Computed values

DFT-HSE06 run on ordered Hg0.25Cd0.75Te in P-4m2, tetragonal, missing Te atom (v_Te), Wyckoff site 2g, x = 0, y = 0.5, z = 0.13 finished: trap level Et − Ev (+2/0) = 0.65 eV, trap depth Ec − Et (+2/0) = 0.47 eV
DFT-r2SCAN run on 2H-aluminum nitride, Al-site Ca neighboring a missing N atom (Ca_Al–v_N) (remark: at or just beyond a band edge in HSE06) finished: trap level Et − Ev (−2/−3) = 5.31 eV